Calculated properties

When the first transition state in aqueous cleavage of the Si-N bond of Si(NHSiH3)F2-NHSiH3 (cluster model of silicon nitride) by H3PO4 with H3O⁺ (3 further explicit waters, etchant at 1 mol/L, its parts already together, associative path; at this point: Si-O forms) is calculated with B3LYP-D4/C-PCM, the Si(central)–N(leaving) bond length is 1.666 Å, the abs(ν_imag) is 35 cm-1, the d(Si–O) of the forming bond is 2.684 Å and the angle θ between the incipient bond and the bond to the leaving group (LG) is 75 °.